| formula | space group | method | result |
|---|---|---|---|
| LiCo2O4 | I41/amd | r2SCAN+U | V/N 9.0 Å3/atom |
| rhombohedral AuIN2Sr4 | R-3m | DFT-HSE06 | calculated direct gap Eg^dir 1.36 eV |